With PBEsol, we obtain for Ba3SrAg4S6 (Cm) (remark: without LO-TO splitting) a top optical phonon of 270 cm-1.

Calculations on Ti3W2V (P4/mmm, no. 123) with HSE06 (remark: not the ground state; doubtful: it relaxed to a cell whose proportions differ from the given one's by over 8%; without LO-TO splitting) yield a top optical phonon of 296 cm-1.

With PET-OMAD-S (machine-learned potential), we obtain for Ge3S2Se (Cmcm) (remark: without LO-TO splitting) a top optical phonon of 223 cm-1.

Calculations on InBiO2 (R-3m, no. 166) with PBEsol (remark: without LO-TO splitting) yield a top optical phonon of 509 cm-1.

With PBEsol, we obtain for Fe4Al3 (I4/mmm, no. 139) (ε_[001] = +4.5%, uniaxial) (remark: without LO-TO splitting) a top optical phonon of 350 cm-1.

Calculations on MgZnRb2F6 (Fm-3m, no. 225) with vdW-DF3-opt1 (remark: without LO-TO splitting) yield a top optical phonon of 484 cm-1.

With HSE06, we obtain for CdZn2In2O6 (R3m, no. 160) (ε_biax = +3% in the (11-20) plane) (remark: without LO-TO splitting) a top optical phonon of 689 cm-1.

With SevenNet-0+D3(BJ) (machine-learned potential), we obtain for LaSnN2I (P21/m) (at 2 GPa) (remark: doubtful: it relaxed to a cell whose proportions differ from the given one's by over 8%; without LO-TO splitting) a top optical phonon of 587 cm-1.

Calculations on Ca2FeO3 (Immm) (on the lattice of Sr2FeO3) with r2SCAN (remark: doubtful; without LO-TO splitting) yield a top optical phonon of 533 cm-1.

With MACE-MPA-0 (machine-learned potential), we obtain for CoPdAg2In (P3m1, no. 156) (+2.4% equibiaxial strain in (0001), other strain components zero) (remark: without LO-TO splitting) a top optical phonon of 170 cm-1.

Calculations on AlGa3P4 (P3m1, no. 156) with PET-OMat-S (machine-learned potential) (remark: without LO-TO splitting) yield a top optical phonon of 433 cm-1.

Calculations on tetragonal TlInTe2 (at 6 GPa) with PBEsol (remark: without LO-TO splitting) yield a top optical phonon of 198 cm-1.